First-principles data

nickel [Fm-3m, #225], I–vacancy complex, 1 bar I2 atmosphere, ferromagnetic host with equilibrium vacancy content, ignoring any compound formation | RPBE (remark: not checked against measurements) | log₁₀ solubility of I (I/host atomic ratio) at 100 °C: -41.9 | log₁₀ solubility of I (I/host atomic ratio) at 400 °C: -25.3 | log₁₀ solubility of I (I/host atomic ratio) at 800 °C: -17.5
Zn/W co-substituted Pca2₁ ZrO2 (Zn on 3.12% of cation sites, W on 3.12% of cation sites), zero external stress, single Zr30ZnWO64 SQS cell, concerted ferroelectric switching via tetragonal geometry | LDA (remark: not checked against measurements) | ferroelectric switching barrier: 31.5 meV per formula unit | energy of the polarization-reversed state with respect to the starting state, for a fixed dopant arrangement: -0.5 meV per formula unit | half the switched polarization along c: 55.8 μC/cm2
beta-gallium oxide, Li at the Ga position complexed with Cl at the O position (LiGa–ClO), charge +1, spin 1, on the Ga site with 4 O at a mean 1.84 Å and the O site with 3 Ga at a mean 1.91 Å, about Cs symmetry, nucleus: Ga with 4 O at 1.81 to 1.86 Å, 3.26 Å from the atom with the most spin | PBEsol on HSE06 geometries | e²qQ/h for ⁶⁹Ga: -22.6 MHz | ∫(ρ↑ − ρ↓) dV over the atom's Voronoi cell: -0.002 electrons
an intermediate of the gas-phase ligand exchange NbCp(CO)4 + AlCl3 → NbCl(CO)4 + AlCpCl2, singlet, with both the old and the new bonds | ωB97M-V//ωB97X-D3(BJ) (remark: not checked against measurements) | H(298 K) − ΣH(free reactants, 298 K): 9.8 kJ/mol
cubic indium oxide, Cd at the In position (CdIn), charge +1, spin 1, on the In site with 6 O at a mean 2.19 Å, about C2 symmetry, nucleus: O with 3 In at 2.19 to 2.29 Å and 1 Cd at 2.36 Å, with the most spin, mean of 2 alike | HSE06 (remark: a lower, rearranged state exists) | p-orbital spin population in the atom's PAW sphere: 0.531 electrons
reaction Ru(C2H5)Cp(CO)2* → Ru(CH3CH)Cp(CO)2* + H* on Ru(10-15) precovered with 8.9 O per nm², A = 1.69 nm² | optB88-vdW//rev-vdW-DF2 (remark: the same calculation in rev-vdW-DF2 missed its lab check on clean surfaces' barriers; the layer has a lower arrangement that the search missed; the layer rearranges into a higher form than its reference, and a lower one may exist; the search may have missed a lower arrangement of the layer; it binds differently on the clean surface) | TS energy shift, covered minus clean surface, gas-referenced: 1.45 eV
reaction Al(EtCp)(CH3)2* → Al(EtCp)(CH3)* + CH3* on Al-terminated Ni2Al3(10-11) | harmonic transition-state theory on r²SCAN+rVV10//rev-vdW-DF2 (remark: the same calculation in rev-vdW-DF2 missed its lab check on barriers; an adsorbate's ring lies on the surface, and has nearly left its metal; the saddle has no imaginary mode on a rigid slab; the saddle is mainly another motion than the bond's breaking; further bonds break past the saddle) | log10(kf/s⁻¹) at 200 °C: 9.6 | log10(kf/s⁻¹) at 300 °C: 10.0 | log10(kf/s⁻¹) at 400 °C: 10.3 | log10 kb (s⁻¹ per site, unit coverages) at 300 °C: 9.0
Ir(111), with a quarter layer of O in fcc hollows (2×2), surface O atom (bonded to Ir, and to Ti of the adsorbate; 0.7 Å above the adsorbate-free surface's top heavy atom) beside intact adsorbed TiF4, coverage 0.98 per nm² | r²SCAN+rVV10 (remark: partly dissociated, with a bond stretched by over 18%; a bond of the surface opens) | internuclear distance of the oxygen-iridium bond: 1.97 Å | substrate–adsorbate bond distance d(O–Ti): 1.77 Å
monoclinic HfO2(001) hydroxylated to 7.6 bridged OH groups/nm², surface O atom (bonded to 2 Hf; accepting an H bond from O; 0.7 Å below the adsorbate-free surface's top heavy atom) beside reacted HBr (split into Br (on Hf) and H (on O)), 0.95 nm⁻² coverage | r²SCAN ΔSCF on r²SCAN+rVV10 geometries (remark: its lab check passed, but had no case like this; other products may be lower) | binding energy Eb of the oxygen 1s level with respect to the vacuum level of the surface without adsorbates (calibrated to one measured line): 534.71 eV | O 1s binding energy shift relative to the substrate peak: -0.59 eV | initial-state component of the O 1s binding energy shift with respect to the substrate line: -0.69 eV | final-state (screening) contribution to the O 1s binding energy shift from the substrate line: 0.10 eV
otherwise H-covered Ge(001) with a (2×1) reconstruction, reaction SiH2CH3* + H* → SiH2* + CH4(g) (elimination from an adsorbed fragment; the group's CH3 leaves with the other site's H) at neighbouring atoms of two dimers in one row (Ge-SiH2CH3 and Ge-H), surface supercell of 2.56 nm² | RPBE//r²SCAN+rVV10 (remark: not checked against measurements; a lower path may exist; a spin crossing wasn't calculated; a state with two lone dangling bonds may have a lower, spin-polarized form) | barrier height: 2.49 eV
one additional F atom incorporated in an amorphous Ta50N32O18 matrix, not ZPE-corrected, mean across cells | RPBE on rescaled r²SCAN geometries (remark: not checked against measurements; a site's energy may be too low, if the glass itself settled; a cell of the glass isn't fully settled; the settled glass's own saddles weren't calculated, which makes the barrier unsure; a most stable site has a host atom moved to another place, and a lower one may have been missed; for H in metallic glasses such barriers are mostly above the measured ones; a learned potential made the glass) | activation energy of the diffusion coefficient: 2.85 eV
amorphous In-Zn oxide (In:Zn = 2:1), Zn atom (bonded to 4 O at 1.90 to 2.11 Å), defect-free, quenched sample 7 | r²SCAN (remark: such values missed their lab check; a learned potential made the glass; the sign means little, as η is near 1) | C_Q (e²qQ/h) of ⁶⁷Zn: 22.3 MHz | η (EFG): 0.97
the first transition state in the aqueous cleavage of the Ti-O bond of Ti(OH)F2-OTi(OH)3 (a cluster model of TiO2) by HF2⁻, 3 further explicit waters, etchant at 1 mol/L, a path on which the metal first binds the new group; at this point: Ti-F forms and H transfer | B3LYP-D4/C-PCM | Ti–O(leaving group) distance: 1.769 Å | absolute value of the imaginary frequency: 59 cm^-1 | length of the partially formed Ti-F bond: 2.999 Å | angle θ between the incipient bond and the bond to the leaving group (LG): 72 °
gas-phase dissociation TeMe(OSiMe3) → Te(OSiMe3) + CH3 | ωB97M-V//ωB97X-D3(BJ) (remark: not checked against measurements) | ΔE_diss(0 K): 2.22 eV
amorphous In-Ga mixed oxide with a molar In-to-Ga ratio of 1:5, In atom (neighbours O at 2.11, 2.14, 2.14, 2.16, 2.17 and 2.35 Å; nearest metal Ga at 3.10 Å), defect-free, melt-quenched sample 4 | LAK ΔSCF on r²SCAN geometries (remark: not checked against measurements; a learned potential made the glass) | XPS chemical shift ΔEb of the In 3d level relative to its mean in the defect-free film: -0.51 eV
baddeleyite (zirconia), S at the O position (SO), charge 0, at a 3-fold site of O, C1 symmetry, atom: the defect's S, with 4 Zr and 7 O as neighbours | r²SCAN | highest local vibrational mode (LVM) frequency with only this atom allowed to move: 485 cm^-1 | Einstein wavenumber along the intermediate principal axis (all other atoms fixed): 307 cm^-1 | lowest principal Einstein frequency of the atom with the rest of the lattice held fixed: 238 cm^-1